Relaxed structures from a DFT study of these cases, among others:
- the reaction NH2(surface) + HBr(g) → Br(surface) + NH3(g) on AlN(0001), with NH2 on three in four of the top Al atoms and NH3 on the rest, after replacing 1.0 NH2 per nm² by Br
- the reaction NH2(surface) + 1/2 Br2(g) → Br(surface) + 1/2 N2(g) + H2(g) on AlN(0001), with NH2 on three in four of the top Al atoms and NH3 on the rest, after replacing 1.0 NH2 per nm² by Br
- the reaction NH2(surface) + HBr(g) → Br(surface) + NH3(g) on AlN(0001), with NH2 on three in four of the top Al atoms and NH3 on the rest, after replacing 3.0 NH2 per nm² by Br
- the reaction NH2(surface) + 1/2 Br2(g) → Br(surface) + 1/2 N2(g) + H2(g) on AlN(0001), with NH2 on three in four of the top Al atoms and NH3 on the rest, after replacing 3.0 NH2 per nm² by Br
- the removal of one surface atom as AlBr3(g) on AlN(0001), with NH2 on three in four of the top Al atoms and NH3 on the rest, after replacing 3.0 NH2 per nm² by Br
- the reaction NH2(surface) + HBr(g) → Br(surface) + NH3(g) on AlN(0001), with NH2 on three in four of the top Al atoms and NH3 on the rest, after replacing 6.0 NH2 per nm² by Br
- the reaction NH2(surface) + 1/2 Br2(g) → Br(surface) + 1/2 N2(g) + H2(g) on AlN(0001), with NH2 on three in four of the top Al atoms and NH3 on the rest, after replacing 6.0 NH2 per nm² by Br
- the removal of one surface atom as AlBr3(g) on AlN(0001), with NH2 on three in four of the top Al atoms and NH3 on the rest, after replacing 6.0 NH2 per nm² by Br

They can include metastable forms and reference structures, such as a clean host or a free molecule. Learned potentials proposed many of the starting structures, and made any amorphous part.

The surface at one coverage (Al48BrH34N59), relaxed in r2SCAN+rVV10 with the first 57 atoms held:
142
Lattice="10.7517 0 0 -5.3759 9.3113 0 0 0 31" pbc="T T F"
H 1.787 0.009 2
H -0.886 1.552 2
H 1.786 3.095 2
H 7.163 3.113 2
H 4.49 4.656 2
H 1.787 6.216 2
H 7.163 6.199 2
H -0.885 7.759 2
H 1.787 9.303 2
N 7.169 0.002 3.022
N 4.48 1.552 3.023
N 9.854 1.552 3.022
N 1.793 3.106 3.022
N 7.169 3.103 3.022
N -0.896 4.656 3.023
N 4.478 4.656 3.022
N -3.583 6.209 3.023
N 1.793 6.206 3.022
N -0.897 7.76 3.023
N 4.48 7.759 3.023
N -3.583 9.31 3.023
Al 3.621 0.063 3.587
Al 0.896 1.552 3.617
Al 6.199 1.552 3.587
Al 3.62 3.041 3.587
Al -1.755 3.167 3.587
Al 0.823 4.656 3.587
Al 6.272 4.656 3.617
Al -1.755 6.144 3.587
Al 3.62 6.271 3.587
Al 0.896 7.76 3.617
Al 6.199 7.759 3.587
Al 3.621 9.248 3.587
N 3.584 0 5.482
N 8.96 0 5.482
N 0.896 1.552 5.482
N 6.272 1.552 5.482
N -1.792 3.104 5.482
N 3.584 3.104 5.482
N 0.896 4.656 5.482
N 6.272 4.656 5.482
N -1.792 6.207 5.482
N 3.584 6.207 5.482
N -4.48 7.759 5.482
N 0.896 7.759 5.482
Al 1.792 0 6.07
Al 7.168 0 6.07
Al -0.896 1.552 6.07
Al 4.48 1.552 6.07
Al 1.792 3.104 6.07
Al 7.168 3.104 6.07
Al -0.896 4.656 6.07
Al 4.48 4.656 6.07
Al -3.584 6.207 6.07
Al 1.792 6.207 6.07
Al -0.896 7.759 6.07
Al 4.48 7.759 6.07
N 1.791 0.005 7.947
N -0.892 1.548 7.947
N 7.166 3.108 7.945
N 7.168 6.204 7.947
N 1.789 9.305 7.949
N 4.477 1.554 7.954
N 1.787 3.102 7.954
N -0.892 4.655 7.957
N 4.482 4.658 7.953
N 1.79 6.21 7.964
N -0.89 7.76 7.95
N 4.48 7.757 7.959
Al 8.956 0.003 8.565
Al 0.896 1.55 8.583
Al 6.276 1.553 8.556
Al 3.579 3.108 8.567
Al 8.957 3.097 8.557
Al 0.898 4.652 8.571
Al 6.273 4.656 8.578
Al -1.794 6.212 8.563
Al 3.587 6.205 8.569
Al -4.471 7.761 8.562
Al 0.892 7.763 8.585
Al -1.794 9.308 8.563
N 8.954 0 10.443
N 6.276 1.55 10.427
N 3.576 3.108 10.447
N 8.959 3.095 10.429
N -1.79 6.211 10.439
N -4.469 7.762 10.438
N -1.791 9.31 10.441
N 0.895 1.549 10.458
N 0.898 4.661 10.475
N 6.271 4.658 10.45
N 3.582 6.208 10.471
N 0.894 7.756 10.478
Al 4.487 1.554 10.98
Al -0.916 4.65 10.991
Al 1.792 6.213 11.021
Al 4.493 7.771 10.996
Al 1.798 0.007 11.079
Al 7.168 0.011 11.092
Al 9.854 1.548 11.077
Al 1.787 3.091 11.1
Al 7.168 3.105 11.069
Al 4.492 4.64 11.091
Al 7.165 6.203 11.075
Al -0.907 7.766 11.095
N 1.877 0.086 12.935
N 7.148 0.116 12.935
N 9.888 1.462 12.931
N 4.527 1.588 12.913
N 1.658 3.042 12.932
N 7.239 3.146 12.923
N 4.575 4.526 12.932
N -1.031 4.59 12.923
N 7.097 6.25 12.931
N -1.008 7.768 12.928
N 4.623 7.823 12.926
H 5.375 1.101 13.237
H -0.079 2.035 13.246
H 4.558 2.577 13.211
H -1.913 4.067 13.154
H 5.505 7.336 13.189
H 4.653 8.825 13.2
H 1.042 0.504 13.332
H 3.677 1.129 13.265
H 7.22 2.199 13.297
H 6.384 3.566 13.284
H -0.221 4.094 13.303
H -1.075 5.529 13.32
H -2.813 6.716 13.272
H 8.041 0.242 13.393
H 9.085 1.855 13.408
H 1.977 2.2 13.392
H 3.69 4.566 13.416
H 5.163 5.22 13.382
H 7.12 5.336 13.369
H 3.839 7.374 13.397
H -3.439 8.494 13.389
H -1.531 8.489 13.401
H 1.329 8.653 13.406
H 1.915 3.83 13.505
Br 1.774 6.2 13.471
H -0.236 7.498 13.515

The surface at one coverage (Al48Br3H30N57), relaxed in r2SCAN+rVV10 with the first 57 atoms held:
138
Lattice="10.7517 0 0 -5.3759 9.3113 0 0 0 31" pbc="T T F"
H 1.787 0.009 2
H -0.886 1.552 2
H 1.786 3.095 2
H 7.163 3.113 2
H 4.49 4.656 2
H 1.787 6.216 2
H 7.163 6.199 2
H -0.885 7.759 2
H 1.787 9.303 2
N 7.169 0.002 3.022
N 4.48 1.552 3.023
N 9.854 1.552 3.022
N 1.793 3.106 3.022
N 7.169 3.103 3.022
N -0.896 4.656 3.023
N 4.478 4.656 3.022
N -3.583 6.209 3.023
N 1.793 6.206 3.022
N -0.897 7.76 3.023
N 4.48 7.759 3.023
N -3.583 9.31 3.023
Al 3.621 0.063 3.587
Al 0.896 1.552 3.617
Al 6.199 1.552 3.587
Al 3.62 3.041 3.587
Al -1.755 3.167 3.587
Al 0.823 4.656 3.587
Al 6.272 4.656 3.617
Al -1.755 6.144 3.587
Al 3.62 6.271 3.587
Al 0.896 7.76 3.617
Al 6.199 7.759 3.587
Al 3.621 9.248 3.587
N 3.584 0 5.482
N 8.96 0 5.482
N 0.896 1.552 5.482
N 6.272 1.552 5.482
N -1.792 3.104 5.482
N 3.584 3.104 5.482
N 0.896 4.656 5.482
N 6.272 4.656 5.482
N -1.792 6.207 5.482
N 3.584 6.207 5.482
N -4.48 7.759 5.482
N 0.896 7.759 5.482
Al 1.792 0 6.07
Al 7.168 0 6.07
Al -0.896 1.552 6.07
Al 4.48 1.552 6.07
Al 1.792 3.104 6.07
Al 7.168 3.104 6.07
Al -0.896 4.656 6.07
Al 4.48 4.656 6.07
Al -3.584 6.207 6.07
Al 1.792 6.207 6.07
Al -0.896 7.759 6.07
Al 4.48 7.759 6.07
N -0.897 1.557 7.942
N 7.166 3.111 7.946
N 1.793 6.205 7.943
N 4.481 7.755 7.946
N 4.479 1.548 7.958
N 1.791 3.094 7.953
N -0.899 4.664 7.95
N 4.484 4.652 7.955
N -3.577 6.215 7.956
N -0.89 7.76 7.963
N -3.582 9.31 7.962
N 1.781 9.308 7.954
Al 6.275 1.552 8.541
Al 8.952 -0.001 8.601
Al 0.884 1.541 8.575
Al -1.787 3.107 8.555
Al 3.584 3.098 8.559
Al 0.892 4.653 8.554
Al 6.282 4.668 8.559
Al -1.788 6.21 8.59
Al 3.584 6.214 8.555
Al 0.906 7.753 8.555
Al 6.266 7.762 8.588
Al -1.792 9.309 8.588
N 9.008 0 10.422
N 6.238 1.649 10.439
N -1.79 3.112 10.431
N 0.898 4.631 10.422
N 6.286 4.68 10.434
N 3.595 6.205 10.44
N 0.877 7.643 10.447
N 0.892 1.554 10.459
N 3.591 3.104 10.453
N -1.771 6.217 10.488
N 6.269 7.752 10.481
N -1.783 9.308 10.489
H 6.853 0.887 10.747
H 1.49 8.394 10.782
Al 9.815 1.52 10.997
Al 1.79 3.098 10.988
Al 7.195 3.162 11.03
Al 4.503 4.666 10.988
Al 4.441 7.798 10.998
Al 4.467 1.556 11.116
Al -0.878 4.644 11.102
Al 1.824 6.119 11.101
Al -3.572 6.227 11.114
Al -0.892 7.763 11.087
Al -3.597 9.309 11.106
N 9.659 1.563 12.927
N 1.685 2.984 12.919
N 7.211 3.208 12.937
N -0.861 4.44 12.924
N 4.487 4.606 12.914
N 1.921 5.836 12.911
N 1.808 0.17 12.955
N 4.59 1.738 12.956
N 7.137 6.093 12.956
H 0.765 3.425 13.145
H 6.984 4.207 13.142
H 9.081 0.753 13.155
H 1.71 1.962 13.169
H 4.559 3.61 13.203
H 3.574 5.036 13.189
H 6.459 2.655 13.345
H 5.251 5.14 13.333
H 1.065 5.442 13.28
H 5.241 1.069 13.357
H -0.212 1.318 13.376
H -2.704 6.069 13.401
H 6.615 6.811 13.443
Br -0.613 7.834 13.447
Br 4.309 7.781 13.422
H -4.344 9.024 13.424
H -2.742 9.073 13.385
H 3.732 1.52 13.452
H 2.363 3.499 13.465
H -0.777 5.294 13.464
H 2.122 6.644 13.485
Al 8.936 3.129 13.7
Br 8.877 3.005 15.977

The surface at one coverage (Al48Br3H30N57), relaxed in r2SCAN+rVV10 with the first 57 atoms held:
138
Lattice="10.7517 0 0 -5.3759 9.3113 0 0 0 31" pbc="T T F"
H 1.787 0.009 2
H -0.886 1.552 2
H 1.786 3.095 2
H 7.163 3.113 2
H 4.49 4.656 2
H 1.787 6.216 2
H 7.163 6.199 2
H -0.885 7.759 2
H 1.787 9.303 2
N 7.169 0.002 3.022
N 4.48 1.552 3.023
N 9.854 1.552 3.022
N 1.793 3.106 3.022
N 7.169 3.103 3.022
N -0.896 4.656 3.023
N 4.478 4.656 3.022
N -3.583 6.209 3.023
N 1.793 6.206 3.022
N -0.897 7.76 3.023
N 4.48 7.759 3.023
N -3.583 9.31 3.023
Al 3.621 0.063 3.587
Al 0.896 1.552 3.617
Al 6.199 1.552 3.587
Al 3.62 3.041 3.587
Al -1.755 3.167 3.587
Al 0.823 4.656 3.587
Al 6.272 4.656 3.617
Al -1.755 6.144 3.587
Al 3.62 6.271 3.587
Al 0.896 7.76 3.617
Al 6.199 7.759 3.587
Al 3.621 9.248 3.587
N 3.584 0 5.482
N 8.96 0 5.482
N 0.896 1.552 5.482
N 6.272 1.552 5.482
N -1.792 3.104 5.482
N 3.584 3.104 5.482
N 0.896 4.656 5.482
N 6.272 4.656 5.482
N -1.792 6.207 5.482
N 3.584 6.207 5.482
N -4.48 7.759 5.482
N 0.896 7.759 5.482
Al 1.792 0 6.07
Al 7.168 0 6.07
Al -0.896 1.552 6.07
Al 4.48 1.552 6.07
Al 1.792 3.104 6.07
Al 7.168 3.104 6.07
Al -0.896 4.656 6.07
Al 4.48 4.656 6.07
Al -3.584 6.207 6.07
Al 1.792 6.207 6.07
Al -0.896 7.759 6.07
Al 4.48 7.759 6.07
N 4.476 1.56 7.947
N 1.788 3.1 7.949
N 7.169 6.2 7.95
N 9.856 1.546 7.951
N 7.168 3.113 7.955
N -0.891 4.656 7.951
N 4.477 4.66 7.955
N 1.789 6.215 7.957
N -0.887 7.758 7.952
N 4.479 7.755 7.959
N -3.588 9.306 7.952
N 1.794 9.309 7.952
Al -1.793 3.105 8.53
Al 3.593 0.001 8.553
Al 0.897 1.55 8.556
Al 6.274 1.559 8.609
Al 3.579 3.104 8.563
Al 0.902 4.658 8.573
Al 6.27 4.654 8.552
Al -1.788 6.209 8.568
Al 3.575 6.211 8.581
Al 6.27 7.745 8.569
Al 0.898 7.766 8.595
Al 3.578 9.303 8.571
N 0.892 1.531 10.435
N 6.234 1.51 10.437
N -1.693 3.098 10.423
N 0.906 4.644 10.447
N 6.207 4.731 10.449
N -1.782 6.206 10.446
N -1.808 9.307 10.429
N 3.571 3.105 10.458
N 3.572 6.206 10.475
N 6.274 7.729 10.451
N 0.9 7.761 10.489
N 3.575 9.3 10.47
H 8.096 2.957 10.747
H 6.548 3.819 10.772
Al 7.139 0.051 11.015
Al -0.874 1.513 11.028
Al 4.506 1.549 10.982
Al 4.425 4.657 11.046
Al -3.586 9.29 10.971
Al 1.781 3.083 11.099
Al -0.868 4.684 11.059
Al -3.549 6.21 11.118
Al 1.776 6.207 11.119
Al 4.482 7.75 11.107
Al -0.899 7.767 11.084
N 4.288 1.434 12.916
N -0.929 1.674 12.929
N 1.701 2.897 12.929
N -3.428 6.006 12.934
N 1.616 6.178 12.946
N -1.091 7.829 12.935
N 4.643 7.907 12.942
N -3.639 9.283 12.902
N -0.778 4.592 12.954
H 4.248 0.443 13.195
H 1.727 0.952 13.235
H 8.844 1.797 13.193
H 3.408 1.903 13.174
H -0.077 5.344 13.164
H -4.518 8.799 13.187
H 10.026 0.749 13.323
H -1.69 4.894 13.319
H 6.674 5.352 13.349
H -1.506 6.981 13.301
H -2.806 8.792 13.262
H 5.037 1.873 13.44
H 2.362 3.495 13.417
Br 4.559 4.486 13.437
H 1.669 7.075 13.412
H 5.059 7.084 13.368
H 3.775 8.056 13.447
Br 7.095 0.221 13.451
H 2.233 5.569 13.467
H -0.229 7.942 13.454
H -3.35 6.765 13.595
Al 0.073 3.084 13.704
Br -0.028 3.046 15.983

The surface at one coverage (Al48Br6H24N54), relaxed in r2SCAN+rVV10 with the first 57 atoms held:
132
Lattice="10.7517 0 0 -5.3759 9.3113 0 0 0 31" pbc="T T F"
H 1.787 0.009 2
H -0.886 1.552 2
H 1.786 3.095 2
H 7.163 3.113 2
H 4.49 4.656 2
H 1.787 6.216 2
H 7.163 6.199 2
H -0.885 7.759 2
H 1.787 9.303 2
N 7.169 0.002 3.022
N 4.48 1.552 3.023
N 9.854 1.552 3.022
N 1.793 3.106 3.022
N 7.169 3.103 3.022
N -0.896 4.656 3.023
N 4.478 4.656 3.022
N -3.583 6.209 3.023
N 1.793 6.206 3.022
N -0.897 7.76 3.023
N 4.48 7.759 3.023
N -3.583 9.31 3.023
Al 3.621 0.063 3.587
Al 0.896 1.552 3.617
Al 6.199 1.552 3.587
Al 3.62 3.041 3.587
Al -1.755 3.167 3.587
Al 0.823 4.656 3.587
Al 6.272 4.656 3.617
Al -1.755 6.144 3.587
Al 3.62 6.271 3.587
Al 0.896 7.76 3.617
Al 6.199 7.759 3.587
Al 3.621 9.248 3.587
N 3.584 0 5.482
N 8.96 0 5.482
N 0.896 1.552 5.482
N 6.272 1.552 5.482
N -1.792 3.104 5.482
N 3.584 3.104 5.482
N 0.896 4.656 5.482
N 6.272 4.656 5.482
N -1.792 6.207 5.482
N 3.584 6.207 5.482
N -4.48 7.759 5.482
N 0.896 7.759 5.482
Al 1.792 0 6.07
Al 7.168 0 6.07
Al -0.896 1.552 6.07
Al 4.48 1.552 6.07
Al 1.792 3.104 6.07
Al 7.168 3.104 6.07
Al -0.896 4.656 6.07
Al 4.48 4.656 6.07
Al -3.584 6.207 6.07
Al 1.792 6.207 6.07
Al -0.896 7.759 6.07
Al 4.48 7.759 6.07
N 9.859 1.537 7.942
N 7.164 3.108 7.94
N -0.898 4.668 7.938
N 4.472 4.652 7.942
N -3.578 6.211 7.94
N 7.174 0 7.964
N 4.479 1.551 7.955
N 1.782 3.103 7.959
N 1.794 6.22 7.961
N -0.882 7.766 7.955
N 4.482 7.751 7.978
N -3.587 9.309 7.957
Al 6.283 1.572 8.534
Al 3.583 3.11 8.546
Al 8.971 0.004 8.574
Al 0.884 1.549 8.567
Al 8.951 3.105 8.597
Al 0.88 4.667 8.554
Al 6.278 4.652 8.61
Al -1.795 6.21 8.556
Al 3.589 6.191 8.582
Al -4.47 7.742 8.576
Al 0.901 7.767 8.582
Al -1.793 9.307 8.553
N 3.584 0.003 10.441
N 6.234 1.503 10.435
N -1.66 3.091 10.392
N 3.566 3.108 10.441
N 0.899 4.7 10.442
N 6.191 4.77 10.408
N -1.788 6.23 10.439
N 0.926 1.534 10.46
N 3.558 6.201 10.496
N -4.459 7.769 10.488
N 0.913 7.793 10.489
N 3.613 9.307 10.495
H 6.717 2.371 10.723
Al -0.888 1.61 11.024
Al 4.445 1.566 11.005
Al 1.767 3.133 10.978
Al -0.939 4.631 10.97
Al 4.524 4.633 11.025
Al 7.17 6.14 11.027
Al 4.5 7.732 11.019
Al -3.568 9.308 11.01
Al 7.203 0.021 11.052
Al 1.777 6.221 11.05
Al -0.897 7.76 11.091
N 4.508 1.382 12.914
N 1.696 3.114 12.877
N -0.946 4.613 12.89
N -0.847 7.941 12.908
N -0.861 1.81 12.951
N 4.479 7.655 12.967
H 4.514 0.32 13.087
H -1.932 4.487 13.134
H 8.906 1.884 13.209
H 1.96 2.169 13.166
H -0.744 5.551 13.235
H 5.362 1.775 13.296
H 2.401 3.739 13.273
H 4.423 6.687 13.302
Br 7.268 0.296 13.442
H -0.549 0.972 13.434
Br 4.594 4.342 13.411
Br 7.229 6.099 13.412
Br 1.765 6.175 13.437
H -0.009 7.684 13.408
H 5.333 8.039 13.377
H 3.679 8.146 13.374
Br 1.759 0.054 13.452
H 3.762 1.798 13.453
H -1.642 7.638 13.455
Al 0.041 3.285 13.713
Br 0.101 3.246 15.973

The surface at one coverage (Al48Br9H18N51), relaxed in r2SCAN+rVV10 with the first 57 atoms held:
126
Lattice="10.7517 0 0 -5.3759 9.3113 0 0 0 31" pbc="T T F"
H 1.787 0.009 2
H -0.886 1.552 2
H 1.786 3.095 2
H 7.163 3.113 2
H 4.49 4.656 2
H 1.787 6.216 2
H 7.163 6.199 2
H -0.885 7.759 2
H 1.787 9.303 2
N 7.169 0.002 3.022
N 4.48 1.552 3.023
N 9.854 1.552 3.022
N 1.793 3.106 3.022
N 7.169 3.103 3.022
N -0.896 4.656 3.023
N 4.478 4.656 3.022
N -3.583 6.209 3.023
N 1.793 6.206 3.022
N -0.897 7.76 3.023
N 4.48 7.759 3.023
N -3.583 9.31 3.023
Al 3.621 0.063 3.587
Al 0.896 1.552 3.617
Al 6.199 1.552 3.587
Al 3.62 3.041 3.587
Al -1.755 3.167 3.587
Al 0.823 4.656 3.587
Al 6.272 4.656 3.617
Al -1.755 6.144 3.587
Al 3.62 6.271 3.587
Al 0.896 7.76 3.617
Al 6.199 7.759 3.587
Al 3.621 9.248 3.587
N 3.584 0 5.482
N 8.96 0 5.482
N 0.896 1.552 5.482
N 6.272 1.552 5.482
N -1.792 3.104 5.482
N 3.584 3.104 5.482
N 0.896 4.656 5.482
N 6.272 4.656 5.482
N -1.792 6.207 5.482
N 3.584 6.207 5.482
N -4.48 7.759 5.482
N 0.896 7.759 5.482
Al 1.792 0 6.07
Al 7.168 0 6.07
Al -0.896 1.552 6.07
Al 4.48 1.552 6.07
Al 1.792 3.104 6.07
Al 7.168 3.104 6.07
Al -0.896 4.656 6.07
Al 4.48 4.656 6.07
Al -3.584 6.207 6.07
Al 1.792 6.207 6.07
Al -0.896 7.759 6.07
Al 4.48 7.759 6.07
N -0.873 1.523 7.941
N 4.505 4.626 7.947
N 1.787 6.219 7.947
N 4.458 7.743 7.939
N 7.154 0.03 7.961
N 4.471 1.55 7.962
N 1.783 3.142 7.96
N 7.184 3.11 7.95
N -0.899 4.652 7.953
N 7.156 6.222 7.95
N -0.884 7.743 7.952
N -3.582 9.308 7.967
Al 0.925 1.565 8.516
Al -1.768 3.08 8.536
Al 3.582 6.167 8.539
Al 3.571 9.291 8.544
Al 6.255 1.593 8.603
Al 3.578 3.092 8.571
Al 0.874 4.704 8.615
Al 6.299 4.658 8.571
Al -1.801 6.202 8.56
Al 0.908 7.776 8.575
Al 6.239 7.768 8.556
Al -1.781 9.289 8.636
N 0.925 1.677 10.405
N -1.692 2.999 10.389
N 3.595 6.065 10.38
N -1.83 6.194 10.44
N 6.078 7.677 10.45
N 3.552 9.28 10.436
N 6.264 1.687 10.522
N 3.554 3.077 10.477
N 6.343 4.676 10.457
N 0.835 4.775 10.536
N 0.966 7.814 10.454
N -1.662 9.254 10.466
H 1.571 0.945 10.723
Al 9.905 1.457 10.946
H -4.151 8.453 10.86
Al 7.14 0.103 11.029
Al 4.546 4.582 10.995
Al -0.854 7.711 10.996
Al 4.421 1.5 11.08
Al 1.772 3.248 11.056
Al -3.594 6.259 11.078
Al 4.27 7.666 11.128
Al 7.314 3.204 11.152
Al -1.011 4.64 11.163
Al 1.853 6.32 11.204
N -2.304 4.053 12.567
N 3.078 7.132 12.579
N 3.986 1.254 13.011
Br -0.118 0.528 13.102
H 3.524 6.37 13.099
H 3.54 0.347 13.156
H -1.885 3.323 13.151
Br -0.188 6.824 13.166
Br 7.187 0.737 13.335
Br 4.954 4.242 13.303
H -2.675 4.71 13.252
Br -3.627 6.956 13.321
H 2.751 7.762 13.307
H 3.336 1.952 13.385
Br 1.494 3.555 13.359
H 4.806 1.279 13.617
Al -0.348 0.734 15.632
Br -1.432 2.704 15.901
Br 1.859 0.712 16.149
Br 3.895 8.152 16.118

The surface at one coverage (Al48Br9H18N51), relaxed in r2SCAN+rVV10 with the first 57 atoms held:
126
Lattice="10.7517 0 0 -5.3759 9.3113 0 0 0 31" pbc="T T F"
H 1.787 0.009 2
H -0.886 1.552 2
H 1.786 3.095 2
H 7.163 3.113 2
H 4.49 4.656 2
H 1.787 6.216 2
H 7.163 6.199 2
H -0.885 7.759 2
H 1.787 9.303 2
N 7.169 0.002 3.022
N 4.48 1.552 3.023
N 9.854 1.552 3.022
N 1.793 3.106 3.022
N 7.169 3.103 3.022
N -0.896 4.656 3.023
N 4.478 4.656 3.022
N -3.583 6.209 3.023
N 1.793 6.206 3.022
N -0.897 7.76 3.023
N 4.48 7.759 3.023
N -3.583 9.31 3.023
Al 3.621 0.063 3.587
Al 0.896 1.552 3.617
Al 6.199 1.552 3.587
Al 3.62 3.041 3.587
Al -1.755 3.167 3.587
Al 0.823 4.656 3.587
Al 6.272 4.656 3.617
Al -1.755 6.144 3.587
Al 3.62 6.271 3.587
Al 0.896 7.76 3.617
Al 6.199 7.759 3.587
Al 3.621 9.248 3.587
N 3.584 0 5.482
N 8.96 0 5.482
N 0.896 1.552 5.482
N 6.272 1.552 5.482
N -1.792 3.104 5.482
N 3.584 3.104 5.482
N 0.896 4.656 5.482
N 6.272 4.656 5.482
N -1.792 6.207 5.482
N 3.584 6.207 5.482
N -4.48 7.759 5.482
N 0.896 7.759 5.482
Al 1.792 0 6.07
Al 7.168 0 6.07
Al -0.896 1.552 6.07
Al 4.48 1.552 6.07
Al 1.792 3.104 6.07
Al 7.168 3.104 6.07
Al -0.896 4.656 6.07
Al 4.48 4.656 6.07
Al -3.584 6.207 6.07
Al 1.792 6.207 6.07
Al -0.896 7.759 6.07
Al 4.48 7.759 6.07
N 1.801 3.064 7.948
N -0.883 4.66 7.939
N 1.778 6.212 7.943
N 7.177 6.179 7.934
N -0.908 7.784 7.948
N -0.901 1.567 7.956
N 4.494 1.564 7.957
N 7.18 3.105 7.976
N 4.452 4.677 7.954
N 4.48 7.762 7.967
N -3.595 9.302 7.954
N 1.805 9.299 7.955
Al 0.913 4.632 8.533
Al 6.249 4.643 8.522
Al -1.773 6.21 8.542
Al 6.285 7.723 8.533
Al 3.574 0.033 8.572
Al 8.968 0.018 8.582
Al 0.874 1.53 8.579
Al 6.293 1.542 8.639
Al -1.772 3.129 8.594
Al 3.594 3.102 8.571
Al 3.546 6.233 8.592
Al 0.879 7.761 8.565
N 0.97 4.565 10.368
N 6.136 4.715 10.396
N -1.756 6.241 10.411
N 6.309 7.639 10.402
N 0.828 7.731 10.439
N 8.99 0.028 10.48
N 3.51 0.071 10.476
N 6.266 1.43 10.471
N 0.853 1.485 10.475
N 3.607 3.11 10.477
N -1.599 3.198 10.506
N 3.49 6.288 10.515
H 6.464 3.804 10.736
H 8.196 3.151 10.865
Al 1.805 3.025 10.992
Al -3.517 6.103 11.03
Al -0.957 7.828 11.025
Al 4.517 7.79 11.049
Al 1.795 9.256 11.005
Al 4.558 1.578 11.068
Al 4.367 4.725 11.073
Al 1.641 6.182 11.135
Al -3.657 9.235 11.05
Al -0.901 1.57 11.222
Al -0.758 4.819 11.174
N 0.397 5.644 12.547
H 8.388 2.461 12.906
N 4.872 1.788 13.003
N 9.219 1.875 13.054
H 0.797 4.889 13.111
Br 7.779 5.047 13.074
Br 5.672 8.602 13.077
H 5.266 2.704 13.239
H 0.024 6.277 13.25
H 8.801 0.96 13.278
Br 1.75 2.604 13.303
Br -1.532 8.152 13.304
Br 2.077 8.436 13.256
H 5.539 1.107 13.372
Br 4.267 5.09 13.362
H 4.038 1.707 13.583
Al -1.32 2.33 14.998
Br 7.164 2.291 15.526
Br -0.472 4.384 15.545
Br -0.228 0.712 16.158
